Calculated properties

amorphous 2:1:3 indium-gallium-zinc oxide, O atom (bonded to 2 In and 2 Zn; 3.07 Å from the defect) at interstitial H (charge -1; as a hydroxyl; nearest metals In at 2.5 Å, In at 2.5 Å, Zn at 2.9 Å, In at 2.9 Å and Zn at 3.0 Å)
functional: r²SCAN
remark: not checked against measurements; a learned potential made the glass; metals trap two of the electrons, and in HSE06 such forms are almost never as stable as charge +1; includes a lasting rearrangement of the glass; without the cell's charged background, about 0.2 eV higher per unit of positive charge; with the core hole its sign may differ
initial-state O 1s binding-energy shift (relative to its element's mean in the defect-free film): -0.04 eV
initial-state O 1s binding-energy shift (relative to the same atom without the defect): -0.17 eV

product complex for the gas-phase ligand-exchange reaction NbH₂Cl₃ + AlH₃ → NbH₃Cl₂ + AlH₂Cl, singlet
functional: ωB97X-D3(BJ)
Cl-Al Mayer bond order (additional bond between the two reactants): 0.85
total Hirshfeld charge on the first reactant's atoms: -0.07 e

wurtzite cadmium(II) selenide [P6₃mc], Be_Cd, with the pure elements as reservoirs
functional: rev-vdW-DF2 with HSE06 band edges
remark: not checked against measurements
formation energy with Fermi level in mid gap: -0.28 eV
most stable charge with Fermi level in mid gap: 0.00 e

ZrCl4 adsorbed on bare Nb(110), coverage 0.81 per nm², intact
functional: rev-vdW-DF2
remark: partly dissociated, with a bond stretched by over 18%
shortest bond from adsorbate Zr to surface Nb: 2.40 Å

the reaction CH3NCH* → CH3N* + CH* on Al-terminated D023-ZrAl3(110)
functional: harmonic transition-state theory on optB88-vdW//rev-vdW-DF2
remark: the same calculation in rev-vdW-DF2 missed its lab check on barriers
log10 of the forward rate constant in s⁻¹ (200 °C): 4.2
log10 of the forward rate constant in s⁻¹ (300 °C): 5.7
log10 of the forward rate constant in s⁻¹ (400 °C): 6.7
log10 of the backward rate constant in s⁻¹ (300 °C, per site at unit coverages): -1.7

wurtzite AlN [P63mc], vanadium (V, which isn't a vacancy) on Al's site, charge +1, spin 1/2, about Cs symmetry, nucleus: Al with 4 N at 1.87 to 1.93 Å, 3.07 Å from the atom with the most spin, mean of 2 alike
functional: PBEsol on HSE06 geometries
remark: not a gapped ground state in this method; sensitive to the k-mesh
quadrupole coupling eQVzz/h of ²⁷Al: 5.96 MHz
net spin on the atom (in its Voronoi cell): 0.004 electrons

exchange reaction SiH₃N(CH₃)₂(g) + TiCl₄(g) → SiH₂ClN(CH₃)₂(g) + TiHCl₃(g)
functional: PBE0-D3(BJ)//ωB97X-D3(BJ)
remark: not checked against measurements
reaction enthalpy at 298 K: 60.4 kJ/mol

a-InGaO (In:Ga = 1:2), O atom (of a hydroxyl; neighbours Ga at 1.92 Å (which has 4 O), Ga at 2.13 Å (5 O), In at 2.42 Å (6 O); H at 0.991 Å; 0.99 Å from the defect) at interstitial H (charge -1; as a hydroxyl; nearest metals Ga at 2.4 Å, Ga at 2.5 Å, Ga at 2.6 Å, Ga at 2.6 Å and In at 2.8 Å)
functional: HSE06 ΔSCF on r2SCAN geometries
remark: a learned potential made the glass; metals trap two of the electrons, and in HSE06 such forms are almost never as stable as charge +1; includes a lasting rearrangement of the glass; without the cell's charged background, about 0.2 eV higher per unit of positive charge
core-level O 1s binding-energy shift (relative to its element's mean in the defect-free film): 0.42 eV

wet-etch step in which water, with the help of H₃PO₄(aq), cleaves the B-O bond of B(OH)F-OSi(OH)₃ (model cluster for borosilicate glass), 3 further explicit waters, etchant at 1 mol/L, associative path
functional: PBE0-D3(BJ)/SMD//B3LYP-D4
remark: this method missed its lab check; rough, as its top isn't a saddle
Gibbs energy barrier at 25 °C (largest rise from the reactants or any minimum reached first, even off the path): 48.7 kJ/mol
log10 of the Eyring rate per bond in s⁻¹ (25 °C, 1 mol/L of etchant): 4.3

theta-aluminium oxide, F_O–Hf_Al center, charge -1, spin 1/2, on the O site with 3 Al at a mean 1.83 Å and the Al site with 6 O at a mean 1.93 Å, about C1 symmetry, nucleus: F with 2 Al at 1.88 to 1.93 Å and 1 Hf at 2.20 Å, part of the defect, 2.2 Å from the atom with the most spin
functional: DD-PBE0 on HSE06 geometries
isotropic ¹⁹F hyperfine coupling a: 44.6 MHz
axial ¹⁹F hyperfine coupling b (A∥ = a + 2b): 34.5 MHz
net spin on the atom (in its Voronoi cell): 0.053 electrons

amorphous 2:1:2 indium-gallium-zinc oxide, O atom (neighbours Ga at 1.84 Å (which has 4 O), Ga at 1.85 Å (4 O), Zn at 1.98 Å (4 O)), defect-free, quenched sample 7, 1 eV broadening, energy scale calibrated to ZnO's measured peak
functional: r2SCAN with half a core hole
remark: not checked against measurements; a learned potential made the glass
peak cross-section of the O K-edge absorption (1st of 2 peaks): 1.35 Mb
peak cross-section of the O K-edge absorption (2nd of 2 peaks): 1.34 Mb

4H-carborundum [P6₃mc], B_C–Be_Si center, 4H polytype, charge -2, spin 1/2, on the hexagonal site of Si and the quasi-cubic site of C, about Cs symmetry, nucleus: C with 4 Si at 1.88 to 1.91 Å, 3.08 Å from the atom with the most spin
functional: r2SCAN on HSE06 geometries
remark: in a test radical the isotropic part was over 25% off the all-electron value
isotropic ¹³C hyperfine coupling a: 17.4 MHz
axial ¹³C hyperfine coupling b (A∥ = a + 2b): 2.96 MHz

arsenic at the Σ5 (310)[001] symmetric tilt grain boundary in bcc molybdenum, most stable site, one solute atom per 0.78 nm²
functional: r²SCAN
shortest As-Mo distance from the solute: 2.53 Å
Bader charge of the As solute: -0.86 e
Voronoi volume of the As solute: 16.2 Å³

diffusion of the interstitial O along the coincidence interface of Al3Sc(111) with N-terminated wurtzite AlN(000-1), matched at 4:13 surface cells, rotated by 13.9°, AlN strained by 3.2% and 3.2%
functional: r²SCAN
remark: this method missed its lab check; an idealized interface
migration barrier (along [10-1]): 1.09 eV
migration barrier (along [-12-1]): 1.09 eV
migration barrier in the easiest direction minus the bulk's: 0.50 eV
migration barrier in the easiest direction minus the bulk's, plus the segregation energy: -1.40 eV

trinickel silicide [Pm-3m], Irᵢ
functional: optB86b-vdW on r2SCAN geometries
remark: not checked against measurements; it pushes an atom of Ni off its site
solution energy (against bulk Ir): 3.65 eV

single oxygen vacancy near the interface between (100)-oriented orthorhombic HfO₂ and the amorphous SiO₂ beneath it, 4.6 Å into the amorphous SiO2 from interface 2, at a site bonded to 2 Si
functional: r²SCAN
remark: one site in one model; shallow levels aren't counted
stable charge with the Fermi level at the VBM of orthorhombic HfO2: 2 e
stable charge with the Fermi level at the CBM of orthorhombic HfO2: 0.00 e

trisilylamine adsorbed on bare monoclinic HfO2(001), coverage 0.95 per nm², reacted: split into Si3NH8 (on Hf and O) and H (on Hf), 1 Si-H bond opened
functional: ωB97M-V//r2SCAN+rVV10
remark: not checked against measurements; the surface is metastable, as it has a lower form; other products may be lower
reactive adsorption energy from the gas (negative if exothermic): -2.85 eV

a-GaZnO (Ga:Zn = 1:1), O atom (bonded to 1 Ga and 2 Zn; 3.37 Å from the defect) at an O vacancy holding one H (charge +1; as H on metal; the missing O was bonded to 2 Ga and 1 Zn; nearest metals Ga at 1.8 Å, Zn at 2.0 Å, Ga at 2.8 Å, Ga at 3.5 Å and Ga at 3.6 Å)
functional: r²SCAN
remark: not checked against measurements; a learned potential made the glass; without the cell's charged background, about 0.2 eV higher per unit of positive charge; with the core hole its sign may differ
initial-state O 1s binding-energy shift (relative to its element's mean in the defect-free film): 0.00 eV
initial-state O 1s binding-energy shift (relative to the same atom without the defect): 0.06 eV

Ge dangling bond (backed by two Si and one Ge) with added NH2 near the interface of SiO2 on relaxed Si0.25Ge0.75(001), 1.4 Å into the Si0.25Ge0.75 from interface 1
functional: HSE06
remark: one site in one model; shallow levels aren't counted; a lower structure may be missing; the passivant also bonds to other atoms; its depth differs with its charge
stable charge across the gap of Si0.25Ge0.75: 0.00 e

a bilayer of GaSe-type GaInSe2 (Se-In-Ga-Se from the bottom) on SnSe2 in AbC AccA stacking, sites lettered from the bottom, anions in capitals, strained to a common lattice
functional: rev-vdW-DF2
remark: not checked against measurements
electrostatic potential step (vacuum above minus below): 323.3 mV
interlayer shear mode of rigid layers: 14.5 cm-1
interlayer breathing mode of rigid layers: 25.7 cm-1

monocation [Co(C₆H₆O₇)(H₂O)₃]⁺ in water solution, octahedral, singlet, ligand bound by 1 alcohol OH and 2 carboxyl O, protonated at carboxyl O and coordinated alcohol O; ligand, in any protonation state: citrate
functional: B3LYP-D4/C-PCM with 12 explicit outer waters
remark: a species may have a lower form
mean bond length from Co to the ligand's carboxyl O: 1.889 Å
mean bond length from Co to the ligand's alcohol OH: 1.901 Å
mean bond length from Co to water: 1.923 Å
number of hydrogen bonds donated to the outer waters: 8
number of hydrogen bonds accepted from the outer waters: 3

unsupported (10-10) film of hexagonal (P-3m1) La₂O₃, 4 cation layers thick, indexed on a 3.9 × 3.9 × 6.1 Å cell, 2×1 cell, with 2 H2O taken up on each face per 48 Å² cell
functional: HSE06 on r2SCAN+rVV10 geometries
remark: not checked against measurements; the bare film is only metastable; sensitive to the arrangement of H
change in ionisation energy from the bare film (from the bulk band edge, mean of both faces): -0.10 eV

bare β-Si3N4(0001), reaction WF5* → WF4* + F* (further dissociation; following WF6 → WF5* + F*; the grafted W is bonded to three N of the surface), 1.50 nm² cell
functional: r2SCAN+rVV10
remark: not checked against measurements; the starting surface has a lower form
activation barrier: 0.78 eV
reverse barrier: 2.74 eV

monoclinic zirconium oxide, Ca_Zr–Ta_Zr center, charge -1
functional: r²SCAN
remark: such values missed their lab check
initial-state O 1s binding-energy shift from the perfect crystal (one atom 3.0 Å from the defect's centre, the highest in value of 3 sorts there): -0.16 eV
initial-state O 1s binding-energy shift from the perfect crystal (one atom 3.1 Å from the defect's centre): -0.54 eV
initial-state O 1s binding-energy shift from the perfect crystal (one atom 3.2 Å from the defect's centre): 0.19 eV
initial-state O 1s binding-energy shift from the perfect crystal (one atom 3.6 Å from the defect's centre): 0.19 eV
initial-state O 1s binding-energy shift from the perfect crystal (one atom 3.9 Å from the defect's centre): -0.57 eV
initial-state O 1s binding-energy shift from the perfect crystal (one atom 4.1 Å from the defect's centre): -0.03 eV

titanium(IV) carbide [Fm-3m], iodine trapped by the titanium vacancy, I next to 6 C
functional: r²SCAN
remark: rough, from a coarse k-mesh
relaxation volume: 7.6 Å³

pristine anatase TiO₂(101), ordered monolayer of the phosphonic acid C11H23O3P (R-PO(OH)2 → RPO3H* + H*, R = undec-10-enyl, H* on a surface anion), 2.58 molecules per nm², 1 per cell
functional: rev-vdW-DF2
remark: this kind of calculation missed its lab check; such changes were mostly too negative
change in work function on coating (the step in the vacuum level, with no band bending): -1.26 eV

CuCl surface with (110) orientation, reaction Cu* + Cl* + Hacnac(g) → Cu vacancy + Cu(acnac)(g) + HCl(g) (acnac = 4-iminopent-2-en-2-olate) at a top Cu atom (originally bonded to 3 Cl), 1.60 nm² cell
functional: r2SCAN+rVV10
remark: this method missed its lab check on which materials etch; the whole slab distorted, so it may not be the real surface
overall reaction energy per atom removed: 2.96 eV

rhombohedral BaTiO3 [R3m], interstitial Ni, in the growth that favours it most, with chemical potentials relative to the elements of 0 eV for Ni
functional: r2SCAN with HSE06 band edges
remark: a lower state may be missing; not checked against measurements
formation energy with Fermi level at valence band top (charge +4): -3.78 eV
formation energy with Fermi level at valence band top (charge +3): -3.25 eV
formation energy with Fermi level at valence band top (charge +2): -2.25 eV
formation energy with Fermi level at valence band top (charge +1): 0.60 eV
formation energy with Fermi level at valence band top (charge 0): 4.35 eV
formation energy with Fermi level in mid gap: 1.71 eV

the gas-phase dissociative ionization e⁻ + TaO(OH)(OtBu)2 → TaO(OtBu)2⁺ + OH + 2 e⁻
functional: r2SCAN-D4//ωB97X-D3(BJ)
remark: not checked against measurements
thermochemical threshold energy at 0 K: 12.25 eV

gaseous MoCl3(NCMe)2, name: bis(acetonitrile)trichloromolybdenum
functional: G0W0@ωB97X-D3(BJ)//ωB97X-D3(BJ)
remark: not checked against measurements
binding energy of occupied level 1 (counted from the highest, with levels of like energy grouped): 6.7 eV
binding energy of occupied level 2 (counted from the highest, with levels of like energy grouped): 7.6 eV
binding energy of occupied level 3 (counted from the highest, with levels of like energy grouped): 7.8 eV
binding energy of occupied level 4 (counted from the highest, with levels of like energy grouped): 9.5 eV
binding energy of occupied level 5 (counted from the highest, with levels of like energy grouped): 9.9 eV
binding energy of occupied level 6 (counted from the highest, with levels of like energy grouped): 10.4 eV

gas-phase protolysis MoH2Cp2 + HN(CH3)2 → MoH(N(CH3)2)Cp2 + H2
functional: PBE0-D3(BJ)//ωB97X-D3(BJ)
remark: the same calculation in ωB97M-V missed its lab check on transition metals' reaction enthalpies
reaction enthalpy at 298 K: 56.3 kJ/mol

amorphous In-Ga-Zn oxide (In:Ga:Zn = 10:1:1), In atom (bonded to 5 O; 3.46 Å from the defect) at an O vacancy with one H 2.5 Å away (charge -1; as H on metal; the missing O was bonded to 2 In and 1 Ga; the metals nearest to the vacant site are In at 1.4 Å, Ga at 1.6 Å, In at 2.2 Å, In at 3.2 Å and In at 3.5 Å)
functional: HSE06 on r2SCAN geometries
remark: such values missed their lab check, which had only other elements; a learned potential made the glass; metals trap two of the electrons, and in HSE06 such forms are almost never as stable as charge +1
quadrupole coupling C_Q of ¹¹⁵In: 225 MHz